With r2SCAN+D3(BJ), we obtain for a Te_{In}^{0} center in a sheet of InAuTe2 (32-atom simulation cell) an electron affinity of 4.33 eV.
With DFT-LDA, we obtain for a sheet of Re2SSeTe2 [P-1] (3 layers) an electron affinity of 4.32 eV.
With HSE06 hybrid DFT, we obtain for a (11-20)-oriented film of BiSrO3 (~12 Å thick, indexed on the ordered crystal's axes, outermost O replaced by S) an electron affinity of 4.98 eV.
Calculations on the (010) surface of NaO [Immm] (14.5 Å film) with HSE06 hybrid DFT yield an electron affinity of 1.74 eV.